Computed values

formula  space group  system  functional  shortest O-Ru distance [Å]
Ru  P6_3/mmc  F-O complex (off-center substitutional F at the Ru site, interstitial O), 96-site supercell, F–O distance 3.32 Å, no shared host neighbors, F coordinated by 3 Ru and O by 4 Ru  r2SCAN meta-GGA  1.87